Computed values

[PET-MAD-S 1.6 (machine-learned potential)] RhCu2 [P-3m1] (remark: without LO-TO splitting): highest optical phonon frequency at Γ = 232 cm⁻¹